At the r²SCAN+rVV10 level, Au$_2$HgSiTe$_4$ (space group I-4) shows a density ρ of 7.74 g/cm3, an energy above the convex hull of competing phases of 77 meV per atom and a cohesive energy of 2.93 eV atom⁻¹. At the r²SCAN level, Ta$_2$NiS$_6$ (space group C2/m) shows a density ρ of 5.63 g/cm3, an energy above the convex hull of competing phases of -7 meV per atom and a cohesive energy of 5.23 eV atom⁻¹. According to r²SCAN, CoPtBe2 (space group I4/mmm) has a density ρ of 11.39 g/cm3, an energy above the convex hull of competing phases of 23 meV per atom, a cohesive energy of 5.03 eV atom⁻¹ and a total DOS at the Fermi energy of 0.27 per eV per atom. At the r²SCAN level, ThGeO$_4$ (space group I4$_1$/amd) shows a density ρ of 7.07 g/cm3, an energy above the convex hull of competing phases of -4 meV per atom and a cohesive energy of 6.51 eV atom⁻¹. When ThGeO4 (I41/amd) is measured, the density is 7.16 g/cm³ (zircon (β), X-ray density). According to r²SCAN+rVV10, Sr3P2S8 (space group Cm) has a density ρ of 3.15 g/cm3 and a cohesive energy of 4.29 eV atom⁻¹. At the HSEsol level, ScKCl$_3$ (space group P6$_3$/mmc) shows a density ρ of 2.44 g/cm3 and an energy above the convex hull of competing phases of 44 meV per atom. At the r²SCAN level, YPdZnSi2 (space group I-4m2) shows a density ρ of 6.26 g/cm3, a cohesive energy of 4.58 eV atom⁻¹ and a total DOS at the Fermi energy of 0.191 per eV per atom. At the optB86b-vdW level, PtTi$_3$Y (space group P4/nmm) shows a density ρ of 7.42 g/cm3, an energy above the convex hull of competing phases of 63 meV per atom and a total DOS at the Fermi energy of 1.42 per eV per atom. According to PBE, BaFe2O4 (space group P6322) has a density ρ of 4.57 g/cm3, an energy above the convex hull of competing phases of -72 meV per atom and a cohesive energy of 5.30 eV atom⁻¹. Measurements on BaFe2O4 (hexagonal, P63/mmc) find a density of 4.78 g/cm³ (298 K, X-ray). At the r²SCAN level, BiNdRa$_2$O$_6$ (space group C2/m) shows a density ρ of 8.67 g/cm3 and an energy above the convex hull of competing phases of -102 meV per atom. According to PBE, Cs4CoO4 (space group I-42m) has a density ρ of 3.67 g/cm3 and a cohesive energy of 3.44 eV atom⁻¹. According to r²SCAN+rVV10, SnSrN$_2$ (space group R-3m) has a density ρ of 6.80 g/cm3, an energy above the convex hull of competing phases of 8 meV per atom and a cohesive energy of 4.26 eV atom⁻¹.